Crystal, Symmetry, Case, Theory, Result, experiment
AgInSe2, "I4/mcm, tetragonal", -, r²SCAN, formation energy from the elements -0.3 eV/atom, AgInSe2 (I-42d): formation enthalpy -241.8 kJ/mol
GeS2SiZr2, "P-4m2, tetragonal", "(001) biaxial strain, ε = -0.8%", BLYP, volume 18 Å³/atom, -
Al4NiRhRu2, "R-3m, rhombohedral", -, PET-OMat-S (machine-learned potential), formation energy from the elements -0.8 eV/atom, -
bcc Nb, -, -, GGA-PBE, density of states N(E) averaged over approximately EF ± 0.2 eV 1.565 states/eV per atom; ⟨vF⟩ 5.440 10⁵ m/s, -